Al<sub>2</sub>CuTi [P4/mmm, no. 123]
functional: r²SCAN
ΔE<sub>f</sub>: -0.42 eV per atom